Calculated properties

crystal; case; method; remark; transition level above valence band of In0.5Ga0.5As (-1/-2) [eV]
As dangling bond (backed by one As, one Ga and one In) with added SH near the interface of Al2O3 on As-terminated In0.5Ga0.5As(001); 0.9 Å into the In0.5Ga0.5As from interface 1, the upper As-terminated (001) face of In0.5Ga0.5As against Al2O3; DFT-r2SCAN; "one site in one model; one charge is only metastable; a lower structure may be missing; the passivant doesn't stay bonded at the defect; the defect moves or rebonds away from this site; the same calculation in HSE06 missed its lab check"; 0.34